Computed values

Formula & Space group & Functional & Result \\
\hline
triclinic Na$_{2}$Sr$_{4}$(O$_{2}$)$_{5}$ & P$\bar{1}$ & r²SCAN & shear modulus 28 GPa; Young's modulus 73 GPa \\
orthorhombic ThNi$_{3}$ & Cmcm & RPA on RPBE's orbitals, for r2SCAN+rVV10's lowest face & surface energy by the RPA 1.12 J/m² \\
rhombohedral BiCu$_{6}$O$_{8}$ & R$\bar{3}$ & r²SCAN & volume 11 Å³ per atom \\
monoclinic Sc$_{2}$Zr$_{4}$GeSe$_{12}$ & C2/m & r²SCAN & mean surface energy of the equilibrium shape 0.18 J/m²; share of the equilibrium shape on its main form of face 72 %; flatness of the equilibrium shape 5.3; elongation of the equilibrium shape 1.12; sphericity of the equilibrium shape 0.58; formation energy of a 5 nm particle -1.448 eV per atom \\